* Ag₂ZnGeTe₄ (I4̄, tetragonal): r²SCAN+rVV10 net magnetization 0.00 μB per atom
* (112)-oriented Ta₄AlGe surface (I422, tetragonal): DFT (r2SCAN) surface formation energy 2.30 J/m^2
* TiAl₂ (P6₃/mmc, hexagonal): DFT (r2SCAN) D_calc 3.57 g/cm^3, energy above the convex hull of competing phases 78 meV/atom, cohesion energy 4.35 eV atom⁻¹, Fermi-level density of states 0.27 per eV per atom [expt.: TiAl2 (I41/amd): density = 3.512 g/cm³ (X-ray density)]
* BaTbAgTe₃ (Cmcm, orthorhombic): DFT (r2SCAN) (remark: another defect is cheaper) E_form of the lowest-energy stoichiometric antisite pair 1.88 eV
* Mg₂OS (Pmmn, orthorhombic): DFT (r2SCAN) formation energy from the elements -2.26 eV atom⁻¹
* Ba3Sn2 (R-3): r²SCAN+rVV10 (remark: the magnetic order is undecided) net magnetization 0.06 μB per atom
* Sr2MgWO6 (P21/c): DFT (r2SCAN) net magnetization 0.00 μB per atom
* Ba₂Sb₂O₇ (Imma, orthorhombic): r²SCAN+rVV10 shear modulus 77 GPa, elastic modulus 196 GPa